| compound | space group | system | functional | remark | surface energy [J/m2] |
|---|---|---|---|---|---|
| tetragonal Cd2 In1 Na1 S4(100) | I-42m, tetragonal | 12.1 Å film | LDA | doubtful: it includes the strain energy of another functional's geometry | 0.67 |
| orthorhombic Hg2 Mg1 Se3(100) | Imm2, orthorhombic | 4.3 Å film | r²SCAN+SOC | doubtful: it includes the strain energy of another functional's geometry | 0.25 |
| BaAg2Ge2 | I4/mmm | (100) surface, 9.1 Å film | LDA | doubtful: it includes the strain energy of another functional's geometry | 0.95 |
| MgIr2O6 | P42/mnm | (001) surface, 13.9 Å film | PBEsol | - | 2.48 |
| CdHgS2 | R-3m | (10-10) surface, 5.9 Å film | PBEsol | - | 0.28 |
| MnFe2Ni3 | P4/nmm | (100) surface, 7.0 Å film | PBEsol | - | 2.66 |
| tetragonal Al3 Cu1 Ru2(100) | P4/nmm, tetragonal | 4.2 Å film | HSE12s | doubtful: it includes the strain energy of another functional's geometry | 2.10 |
| rhombohedral Al1 Ba2 P1 Pt6(11-20) | R-3m, rhombohedral | 13.1 Å film | MACE-MPA-0 (machine-learned potential) | - | 0.96 |
| tetragonal Ag1 Mg1 Zr1(101) | P4/nmm, tetragonal | 12.6 Å film | r²SCAN+SOC | doubtful: it includes the strain energy of another functional's geometry | 1.46 |
| trigonal Fe1 O6 Ru1 Sr1(11-20) | P312, trigonal | 10.1 Å film | WC | doubtful: it includes the strain energy of another functional's geometry | 0.69 |
| tetragonal Ag7 Al1(100) | I4/mmm, tetragonal | 4.0 Å film | r²SCAN | - | 1.05 |
| monoclinic Au3 Pd4 Sn2(010) | C2/m, monoclinic | 4.1 Å film | HSE06 | doubtful: it includes the strain energy of another functional's geometry | 1.08 |
| hexagonal Pb1 S1(11-20) | P63/mmc, hexagonal | 8.1 Å film | PBEsol | - | 0.36 |
| tetragonal Ag2 As1 Sb1 Sr1(100) | P4/nmm, tetragonal | 11.5 Å film | r²SCAN | - | 0.63 |
| tetragonal Ag1 Sr8(100) | I4/mmm, tetragonal | 13.7 Å film | HSE06 | doubtful: it includes the strain energy of another functional's geometry | 0.30 |
| cubic Mg1 Zn2 Zr1(110) | Fm-3m, cubic | 11.5 Å film | PBEsol | - | 1.35 |
| Ta6Zn7 | R-3m | (10-11) surface, 4.3 Å film | r²SCAN+SOC | doubtful: it includes the strain energy of another functional's geometry | 2.45 |
| rhombohedral Hg1 O2 Sr1(11-20) | R-3m, rhombohedral | 11.5 Å film | vdW-DF-C09 | doubtful: it includes the strain energy of another functional's geometry | 0.86 |
| trigonal ordered Hg0.25Zn0.75Se(11-20) | P3m1, trigonal | 10.1 Å film | r²SCAN | - | 0.26 |
| tetragonal Al5 Fe3(110) | P4/mmm, tetragonal | 10.4 Å film | PET-OMat-S (machine-learned potential) | - | 1.81 |
| Sc2IrPt | P4/mmm | (110) surface, 6.8 Å film | HISS | doubtful: it includes the strain energy of another functional's geometry | 1.72 |
| NbCo5 | Cmmm | (100) surface, 7.1 Å film | HSE06 | doubtful: it includes the strain energy of another functional's geometry | 1.68 |
| orthorhombic Co3 Fe2 Mn1(010) | Cmmm, orthorhombic | 12.0 Å film | PBEsol | - | 2.63 |
| Sc6PdSi2 | P-62m | (10-10) surface, 12.6 Å film | HSE06 | doubtful: it includes the strain energy of another functional's geometry | 1.18 |